Within r2SCAN, monoclinic K2PbMgO4 (P2/m, no. 10) is found to have an electron effective mass m_n* (density of states) of 0.39 m₀, a 300 K effective density of conduction-band states N_C of 6.1e+18 per cm³, a gap to the next-higher conduction band of 3.88 eV, a hole effective mass m_h* of 2.3 m₀, a hole DOS mass m_dh of 2.6 m₀ and a 300 K effective density of valence-band states N_V of 1e+20 per cm³.
rhombohedral K2Ba(SO4)2 (R-3m, no. 166) was studied in r2SCAN, where its electron effective mass m_n* (density of states) equals 0.51 m₀, its 300 K effective density of conduction-band states N_C equals 9.2e+18 per cm³, its gap to the next-higher conduction band equals 0.62 eV, its hole effective mass m_h* equals 10 m₀, its hole DOS mass m_dh equals 15 m₀ and its 300 K effective density of valence-band states N_V equals 1.5e+21 per cm³.
monoclinic TlTeS3 (C2/m, no. 12) was studied in r2SCAN+rVV10, where its electron effective mass m_n* (density of states) equals 0.77 m₀, its 300 K effective density of conduction-band states N_C equals 1.7e+19 per cm³, its gap to the next-higher conduction band equals 0.20 eV, its hole effective mass m_h* equals 0.43 m₀, its hole DOS mass m_dh equals 0.52 m₀ and its 300 K effective density of valence-band states N_V equals 9.3e+18 per cm³.
Within r2SCAN+rVV10, monoclinic K2LiLaBr6 (P2_1/c, no. 14) is found to have an electron effective mass m_n* (density of states) of 39 m₀, a 300 K effective density of conduction-band states N_C of 6.2e+21 per cm³, a gap to the next-higher conduction band of 0.00 eV, a hole effective mass m_h* of 7.0 m₀, a hole DOS mass m_dh of 10 m₀ and a 300 K effective density of valence-band states N_V of 8.1e+20 per cm³.
Within r2SCAN, orthorhombic Sr2NpN3 (Cmc2_1, no. 36) is found to have an electron effective mass m_n* (density of states) of 6.5 m₀, a 300 K effective density of conduction-band states N_C of 4.2e+20 per cm³, an energy offset of the next same-spin conduction band of 0.00 eV, a hole effective mass m_h* of 1.6 m₀, a hole DOS mass m_dh of 3.3 m₀ and a 300 K effective density of valence-band states N_V of 1.5e+20 per cm³.
Within r2SCAN+U, trigonal K3V(PO4)2 (P-3m1, no. 164) is found to have an electron effective mass m_n* (density of states) of 5.6 m₀, a 300 K effective density of conduction-band states N_C of 3.4e+20 per cm³, an energy offset of the next same-spin conduction band of 1.20 eV, a hole effective mass m_h* of 4.8 m₀, a hole DOS mass m_dh of 7.6 m₀ and a 300 K effective density of valence-band states N_V of 5.3e+20 per cm³.
Within r2SCAN+rVV10, monoclinic P2Se (C2/m, no. 12) is found to have an electron effective mass m_n* (density of states) of 2.4 m₀, a 300 K effective density of conduction-band states N_C of 9.4e+19 per cm³, a gap to the next-higher conduction band of 0.58 eV, a hole effective mass m_h* of 0.51 m₀, a hole DOS mass m_dh of 0.87 m₀ and a 300 K effective density of valence-band states N_V of 2e+19 per cm³.
Within r2SCAN, HgGa4P4Se (R3m) is found to have an electron effective mass m_n* (density of states) of 0.12 m₀, a 300 K effective density of conduction-band states N_C of 9.9e+17 per cm³, a gap to the next-higher conduction band of 0.16 eV, a hole effective mass m_h* of 1.1 m₀, a hole DOS mass m_dh of 2.0 m₀ and a 300 K effective density of valence-band states N_V of 7.1e+19 per cm³.
orthorhombic bismuth selenobromide (Pnma, no. 62) was studied in r2SCAN+rVV10, where its electron effective mass m_n* (density of states) equals 0.98 m₀, its 300 K effective density of conduction-band states N_C equals 2.4e+19 per cm³, its gap to the next-higher conduction band equals 0.05 eV, its hole effective mass m_h* equals 1.2 m₀, its hole DOS mass m_dh equals 1.8 m₀ and its 300 K effective density of valence-band states N_V equals 6.3e+19 per cm³.
tetragonal Fr3MnBr5 (I4/mcm, no. 140) was studied in r2SCAN+U+rVV10, where its electron effective mass m_n* (density of states) equals 0.20 m₀, its 300 K effective density of conduction-band states N_C equals 2.3e+18 per cm³, its energy offset of the next same-spin conduction band equals 1.65 eV, its energy separation to the opposite-spin conduction band minimum equals 0.29 eV, its hole effective mass m_h* equals 3.4 m₀ and its hole DOS mass m_dh equals 4.3 m₀.
Within r2SCAN, monoclinic PuTaO6 (C2/m, no. 12) is found to have an electron effective mass m_n* (density of states) of 2.1 m₀, a 300 K effective density of conduction-band states N_C of 7.5e+19 per cm³, an energy offset of the next same-spin conduction band of 0.11 eV, a hole effective mass m_h* of 3.0 m₀, a hole DOS mass m_dh of 5.8 m₀ and a 300 K effective density of valence-band states N_V of 3.5e+20 per cm³.
monoclinic Sr2P3 (P2_1/c, no. 14) was studied in r2SCAN+rVV10, where its electron effective mass m_n* (density of states) equals 1.5 m₀, its 300 K effective density of conduction-band states N_C equals 4.5e+19 per cm³, its gap to the next-higher conduction band equals 0.02 eV, its hole effective mass m_h* equals 3.0 m₀, its hole DOS mass m_dh equals 4.8 m₀ and its 300 K effective density of valence-band states N_V equals 2.6e+20 per cm³.
orthorhombic Na2ScCl5 (Cmcm, no. 63) was studied in r2SCAN+rVV10, where its electron effective mass m_n* (density of states) equals 4.9 m₀, its 300 K effective density of conduction-band states N_C equals 2.7e+20 per cm³, its gap to the next-higher conduction band equals 0.00 eV, its hole effective mass m_h* equals 2.9 m₀, its hole DOS mass m_dh equals 3.5 m₀ and its 300 K effective density of valence-band states N_V equals 1.7e+20 per cm³.
rhombohedral ZnCoTi(PO4)3 (R3c, no. 161) was studied in r2SCAN+U, where its electron effective mass m_n* (density of states) equals 33 m₀, its 300 K effective density of conduction-band states N_C equals 4.7e+21 per cm³, its energy offset of the next same-spin conduction band equals 0.00 eV, its hole effective mass m_h* equals 2.8 m₀, its hole DOS mass m_dh equals 3.1 m₀ and its 300 K effective density of valence-band states N_V equals 1.3e+20 per cm³.
open-framework Si (Si24) (Cmcm) was studied in r2SCAN, where its electron effective mass m_n* (density of states) equals 1.4 m₀, its 300 K effective density of conduction-band states N_C equals 4.3e+19 per cm³, its gap to the next-higher conduction band equals 0.00 eV, its hole effective mass m_h* equals 0.31 m₀, its hole DOS mass m_dh equals 0.48 m₀ and its 300 K effective density of valence-band states N_V equals 8.4e+18 per cm³. Measurements on Si (phase not stated) find a hole mass of 0.16 m_e (lowest hole mass).
cubic Tl4CaCd3F12 (Im-3m, no. 229) was studied in r2SCAN, where its electron effective mass m_n* (density of states) equals 0.91 m₀, its 300 K effective density of conduction-band states N_C equals 2.2e+19 per cm³, its gap to the next-higher conduction band equals 0.00 eV, its hole effective mass m_h* equals 1.1 m₀, its hole DOS mass m_dh equals 1.1 m₀ and its 300 K effective density of valence-band states N_V equals 2.7e+19 per cm³.
monoclinic C12H10Cl2N2S2 (Cc, no. 9) was studied in r2SCAN+rVV10, where its electron effective mass m_n* (density of states) equals 11 m₀, its 300 K effective density of conduction-band states N_C equals 9.4e+20 per cm³, its gap to the next-higher conduction band equals 0.00 eV, its hole effective mass m_h* equals 6.6 m₀, its hole DOS mass m_dh equals 7.1 m₀ and its 300 K effective density of valence-band states N_V equals 4.8e+20 per cm³.
Within r2SCAN+rVV10, tetragonal Cu2WTe4 (I-42m, no. 121) is found to have an electron effective mass m_n* (density of states) of 1.5 m₀, a 300 K effective density of conduction-band states N_C of 4.5e+19 per cm³, a gap to the next-higher conduction band of 0.03 eV, a hole effective mass m_h* of 0.66 m₀, a hole DOS mass m_dh of 2.3 m₀ and a 300 K effective density of valence-band states N_V of 9e+19 per cm³.
Within r2SCAN, monoclinic Na2Zn2O3 (P2_1/c, no. 14) is found to have an electron effective mass m_n* (density of states) of 0.28 m₀, a 300 K effective density of conduction-band states N_C of 3.7e+18 per cm³, a gap to the next-higher conduction band of 4.25 eV, a hole effective mass m_h* of 1.2 m₀, a hole DOS mass m_dh of 1.3 m₀ and a 300 K effective density of valence-band states N_V of 3.5e+19 per cm³.
MgSb2S4 (C2/m) was studied in r2SCAN+rVV10, where its electron effective mass m_n* (density of states) equals 0.44 m₀, its 300 K effective density of conduction-band states N_C equals 7.2e+18 per cm³, its gap to the next-higher conduction band equals 1.11 eV, its hole effective mass m_h* equals 0.91 m₀, its hole DOS mass m_dh equals 1.1 m₀ and its 300 K effective density of valence-band states N_V equals 2.9e+19 per cm³.
Within r2SCAN+rVV10, rhombohedral Rb4ZnSb2 (R-3m, no. 166) is found to have an electron effective mass m_n* (density of states) of 0.26 m₀, a 300 K effective density of conduction-band states N_C of 3.3e+18 per cm³, a gap to the next-higher conduction band of 1.32 eV, a hole effective mass m_h* of 3.1 m₀, a hole DOS mass m_dh of 8.1 m₀ and a 300 K effective density of valence-band states N_V of 5.8e+20 per cm³.
Zr3N4 (Fd-3m) was studied in r2SCAN, where its electron effective mass m_n* (density of states) equals 0.60 m₀, its 300 K effective density of conduction-band states N_C equals 1.2e+19 per cm³, its gap to the next-higher conduction band equals 0.00 eV, its hole effective mass m_h* equals 0.71 m₀, its hole DOS mass m_dh equals 2.7 m₀ and its 300 K effective density of valence-band states N_V equals 1.1e+20 per cm³.
Within r2SCAN, nordenskiöldine (CaSn(BO3)2) is found to have an electron effective mass m_n* (density of states) of 0.73 m₀, a 300 K effective density of conduction-band states N_C of 1.6e+19 per cm³, a gap to the next-higher conduction band of 2.68 eV, a hole effective mass m_h* of 3.3 m₀, a hole DOS mass m_dh of 9.8 m₀ and a 300 K effective density of valence-band states N_V of 7.7e+20 per cm³.
monoclinic Pd2N2F3 (C2/m, no. 12) was studied in r2SCAN+rVV10, where its electron effective mass m_n* (density of states) equals 3.6 m₀, its 300 K effective density of conduction-band states N_C equals 1.7e+20 per cm³, its energy offset of the next same-spin conduction band equals 0.44 eV, its hole effective mass m_h* equals 1.8 m₀, its hole DOS mass m_dh equals 6.2 m₀ and its 300 K effective density of valence-band states N_V equals 3.9e+20 per cm³.